First-principles data

KV₂H₇ (space group Amm2, orthorhombic) by r²SCAN => crystallographic density D_x 2.32 g/cc, E_hull (compound itself excluded from the hull) 2 meV per atom, cohesive energy (E_coh) 2.91 eV atom⁻¹